First-principles data

delta-TiN(001) surface, film 4.2 angstroms in thickness | r²SCAN | DOS near E_F (about ±0.2 eV) 0.536 states/eV per atom